2H-WSe2 (space group P63/mmc) doped with 2.0×10²¹ cm⁻³ antimony occupying 6.25% of the selenium sites, bulk layered material, ordered neutral dopants, lattice constants fixed at pristine r2SCAN+rVV10 values, SOC neglected by HSE06 on r2SCAN+rVV10 geometries (remark: not checked against measurements) => number of mobile holes per impurity atom 1, calculated intrinsic band gap of the host material 1.496 eV
interstitial In near the interface of amorphous Al2O3 on amorphous InGaZn4O7, 4.5 Å into the amorphous Al2O3 from interface 2, bonded to 6 O at charge +3, bonded to 1 Al + 1 O at charge +1 by DFT-HSE06 (remark: one site in one model; this method missed its lab check) => one third of the trace of the 115In hyperfine tensor A, atom with the most spin, charge state +2 12025.5 MHz
Ge-alloyed SrZrO3 perovskite with 1 Ge on the Zr sublattice per 8 formula units, P-1 symmetry, under stress-free conditions by r2SCAN+rVV10 (remark: not checked against measurements) => effective coordination number of Zr 6, max. Zr displacement from ideal site 0.00 Å, avg. bond distance for Ge 1.943 Å, minimum bond length around Ge 1.942 Å, effective coordination number of Ge 6, max. Ge displacement from ideal site 0.00 Å
wurtzite-structure AlN containing 16.7 at.% beryllium and 16.7 at.% silicon relative to total cations, stress-free, single Al32Be8Si8N48 special quasirandom structure, collective polarization reversal through the hexagonal-BN-like intermediate by HSE06 on r2SCAN+rVV10 geometries (remark: not checked against measurements) => ferroelectric switching barrier 302.7 meV per formula unit
N2O* → NO* + N* on Ru(0001) with 2.9 trimethylenemethane units per nm² preadsorbed, 1.02 nm² cell, tmm: trimethylenemethane by rev-vdW-DF2 (remark: this method missed its lab check on clean surfaces' barriers) => forward activation barrier from the adsorbed reactant 0.19 eV, E_a of the reverse step, with the products adsorbed apart as the reference 2.24 eV, E_TS − E(gas-phase reactant) -0.89 eV, transition-state destabilization relative to the clean surface, both energies referenced to the gas (positive = less stable) 0.29 eV
protolysis MoO2F2 + (CH3)2NNH2 → MoO2(CH3N(CH3)NH)F + HF (gas phase) by transition-state theory with Eckart tunneling on PBE0-D3(BJ)//ωB97X-D3(BJ) (remark: the same calculation in ωB97M-V missed its lab check on rates) => log10 rate constant (cm3 molecule-1 s-1, 100 °C, high-P limit) -15.3, log10 rate constant (cm3 molecule-1 s-1, 200 °C, high-P limit) -15.3, log10 rate constant (cm3 molecule-1 s-1, 300 °C, high-P limit) -15.3, log10 rate constant (cm3 molecule-1 s-1, 400 °C, high-P limit) -15.3
MgO [Fm-3m], Au on Mg's site, charge +3 by DFT-r2SCAN (remark: such values missed their lab check, which had only other elements; the frozen core may make Mg's shifts 10 to 20% too large) => average change in magnesium 2p binding energy from its perfect-crystal value for 9 atoms 3.1 Å from the defect center (initial-state approximation) 1.24 eV
gaseous B(CH2tBu)Cl2, name: dichloro(neopentyl)borane by G0W0@ωB97X-D3(BJ)//ωB97X-D3(BJ) => ionization energy of occupied level 7, counted from the highest, degenerate levels grouped 13.3 eV, ionization energy of occupied level 8, counted from the highest, degenerate levels grouped 14.0 eV, ionization energy of occupied level 9, counted from the highest, degenerate levels grouped 14.4 eV, ionization energy of occupied level 10, counted from the highest, degenerate levels grouped 14.9 eV, ionization energy of occupied level 11, counted from the highest, degenerate levels grouped 15.4 eV, ionization energy of occupied level 12, counted from the highest, degenerate levels grouped 15.9 eV
a-InGaZnO (In:Ga:Zn = 1:4:1), O atom (neighbours Ga at 1.83 Å (which has 4 O), Ga at 1.86 Å (3 O), In at 2.21 Å (6 O); 2.3 Å from the defect) at an O vacancy (charge 0; the missing O was bonded to 3 Ga; nearest metals Ga at 1.6 Å, Ga at 1.7 Å, Ga at 2.4 Å, Ga at 2.8 Å and Ga at 3.2 Å), broadening of 1 eV, energy axis shifted so the ZnO peak matches experiment by r2SCAN with a full core hole (remark: not checked against measurements; a learned potential made the glass) => O K-edge absorption cross section at the 1st of 4 peaks 0.98 Mb, O K-edge XAS peak cross-section (peak 2 of 4) 1.03 Mb, O K-edge NEXAFS cross section at the 3rd of 4 maxima 0.61 Mb, maximum cross-section of the 4th of 4 peaks in the O K-edge absorption spectrum 0.44 Mb
zircon-type hafnium(IV) silicate, P_Si-Si_Hf complex, charge 0, spin 1/2, about C1 symmetry, nucleus: O with 1 Si at 1.59 Å and 1 Hf at 2.07 Å, 2.33 Å from the atom with the most spin by r2SCAN on HSE06 geometries (remark: in a test radical the isotropic part was over 25% off the all-electron value) => isotropic ¹⁷O hyperfine constant A_iso -23.4 MHz, ¹⁷O anisotropic hfi parameter (A∥ − a)/2 -4.55 MHz
regular Si-Si bond with added F near the interface of SiO2 on relaxed Si0.25Ge0.75(001), at a depth of 0.7 Å in the Si0.25Ge0.75 from interface 2 by DFT-HSE06 (remark: one site in one model; not checked against measurements) => F binding energy at fixed charge state q = 0 (free-atom reference, positive = bound) 3.49 eV, energy gain upon attaching an isolated fluorine atom with the electron chemical potential at the VBM of Si0.25Ge0.75 3.90 eV
the aqueous reaction NH2OH + Ge(OH)3(GeH3) → Ge(OH)3(ONH2) + GeH4, undissociated molecules at 1 mol/L in pure water, no explicit solvent by LC-ωPBE-D3(BJ)/SMD//B3LYP-D4 (remark: checked against only a few measurements) => reaction Gibbs energy Δ_rG at 25 °C 6.9 kJ/mol
AlAs (aluminium arsenide), H_i-H_i complex, charge 0, nearly D2d symmetry, local vibrational mode: the 3rd highest of 3, mainly a rattling of the whole H2 molecule by RPBE at r2SCAN's lattice => harmonic vibrational frequency (64-site supercell, single k-point) 545 1/cm
SiHCl3* → SiHCl2* + Cl* over Si-terminated NbSi2(10-12) in the presence of 3.9 N(CH3)2 per nm², surface cell area 1.53 nm² by r2SCAN+rVV10//rev-vdW-DF2 (remark: the same calculation in rev-vdW-DF2 missed its lab check on clean surfaces' barriers; the surface itself rearranges; the layer rearranges into a higher form than its reference, and a lower one may exist; the barrier may be too low, as DFT didn't follow the whole path) => E_a of the reverse step, with the products adsorbed apart as the reference 1.75 eV
Si2Cl6 adsorbed on Si-terminated PtSi(011) (b < a < c) precovered with 5.7 Cl nm⁻², surface cell area 1.58 nm² by rev-vdW-DF2 (remark: the surface itself rearranges) => Cl–Si bond length in the adsorbate 2.05 Å, adsorbate Si–Si bond length 2.34 Å
reaction Ni(tmeda)* → Ni* + tmeda* on Al-terminated Ni2Al3(10-11), tmeda: tetramethylethylenediamine by harmonic transition-state theory on r2SCAN+rVV10//rev-vdW-DF2 (remark: the same calculation in rev-vdW-DF2 missed its lab check on barriers; the surface itself rearranges) => log₁₀ of the forward rate constant k_f (s⁻¹) at 200 °C -3.3, log₁₀ of the forward rate constant k_f (s⁻¹) at 300 °C -0.6, log₁₀ of the forward rate constant k_f (s⁻¹) at 400 °C 1.4, 300 °C reverse rate constant per site at unit coverages, log10(k/s⁻¹) 3.7
polar orthorhombic (Pca21) Hf0.5Zr0.5O2 with Gd on 12.5% of the cation sites and compensating vacancies on 3.12% of the O sites, (001) film at +2% biaxial strain, one quasi-random Hf14Zr14Gd4O62 cell, uniform polarization reversal with the polar and spacer layers swapping roles by HSE06 on r2SCAN+rVV10 geometries (remark: not checked against measurements) => ferroelectric switching barrier 30.9 meV per formula unit
θ-aluminium oxide, F_O-F_O complex, net charge +1, electron spin 1/2, host O sites with 3 bonds to Al averaging 1.83 Å and 3 averaging 1.79 Å, symmetry close to C1 by r2SCAN on HSE06 geometries (remark: this charge is never the stable one) => total spin population on the Al atoms 0.60 electrons, total spin population on the F atoms 0.17 electrons, total spin population on the O atoms 0.23 electrons
α-cristobalite SiO2(101) surface with 4.9 single silanol groups per nm², gain peak (mostly the antisymmetric C-H stretch of CH3 bonded to C) in the infrared difference spectrum (after less before, reacting groups only, field normal to the surface, 20 cm-1 line width) of the step O-H* + Hf(OiPr)4 → O-Hf(OiPr)3* + iPrOH, cell area 1.6 nm² by r2SCAN+rVV10 (remark: such values missed their lab check in r2SCAN+rVV10; the product may have lower forms) => harmonic frequency 3098 1/cm
4H-carborundum, Zn_Si center, at the h site of Si, total magnetic moment 1 μ_B for q = -1 and 0 μ_B for q = -2 by DD-r2SCAN + one-dimensional multiphonon theory with HSE06 coupling (remark: from an extrapolated curve; other routes probably dominate; such values missed their lab check badly, and real capture can be far faster) => direct MPE hole capture cross section at 300 K (initial charge -2) 7.1e-18 cm²
dissociation of adsorbed cyclo[CCCHCHCHCH] into cyclo[CCCCHCHCH]* and H* on Si/Ti-terminated Ti5Si3(0001) by optB88-vdW//rev-vdW-DF2 (remark: not checked against measurements; the program warned about an electronic state) => reaction energy for separately adsorbed reactants and products -0.69 eV
8-formula-unit SrZrO3 perovskite supercell with 1 La substituted for Sr and 1 N for O, most favorable arrangement found, cell and ions relaxed, space group Pm, pseudo-cubic axes with a ≤ b ≤ c, monodomain fixed-strain response at 0 K by DFT (LDA) (remark: the same calculation in r2SCAN+rVV10 missed its lab check; the cell is polar, so this may be a frozen ferroelectric's response) => mean static dielectric constant ε_0 35.2, static relative permittivity along the a axis 34.3, zero-frequency dielectric constant for E ∥ b 33.6, static k value in the c direction 37.8
the reaction SiH2I2* → SiH2I* + I* on Si-terminated CoSi2(111) precovered with 0.7 iPr-dad per nm², 1.49 nm² cell, iPr-dad: 1,4-diisopropyl-1,4-diazabutadiene by RPBE//rev-vdW-DF2 (remark: DFT didn't follow the whole path; the reactant is unbound in this method, so this means little) => forward activation barrier from the adsorbed reactant 0.81 eV
beta-gallia, Fe_Ga-Zn_Ga complex, charge 0, spin 2, on the Ga site with 4 O at a mean 1.84 Å and the Ga site with 6 O at a mean 2.00 Å, about C1 symmetry, nucleus: Zn with 4 O at 1.90 to 2.03 Å, part of the defect, 3.37 Å from the atom with the most spin by r2SCAN on HSE06 geometries (remark: the isotropic part lacks core polarization) => a_iso(⁶⁷Zn) 1.12 MHz, axial hyperfine parameter b(⁶⁷Zn) (where A∥ = a + 2b) 0.38 MHz